First-principles data

GGA-PBE gives rhombohedral CdMnO<sub>3</sub> in R-3 a theoretical density of 6.18 g cm⁻³, a formation energy with respect to competing phases of 22 meV per atom and a cohesive energy of the solid of 4.26 eV/atom.